With PBE, we obtain for RuCoNi2Si8 (space group R-3m) (+1.2% biaxial strain in the (11-20) plane) a mean atomic volume of 13.8 Å³ per atom.

Calculations on NbP (space group I41md) with PBEsol yield a mean atomic volume of 15.5 Å³ per atom.

With PBEsol, we obtain for N2W (space group P-6m2) (+1% uniaxial strain along [1-100]) a static εr of 13.7.

Calculations on AlIn3N6Sc2 (space group Amm2) with PBEsol yield a formation enthalpy of -0.73 eV atom⁻¹.